Q: What does rev-vdW-DF2//r2SCAN+rVV10 give for the reaction O-H* + Ru(EtCp)2 → O-Ru(EtCp)* + EtCpH (Ru(EtCp)2 = bis(ethylcyclopentadienyl)ruthenium) on aminated monoclinic HfO2(001), with 3.8 bridging NH2 and 3.8 bridging OH per nm² (1.06 nm² cell) (remark: not checked against measurements; the slab has a lower form)?
A: The reaction energy (from the separated reactants to the adsorbed products) is 0.71 eV, the reaction energy (from the separated reactants to the separated products) is 1.51 eV and the desorption energy of the gaseous product is 0.80 eV.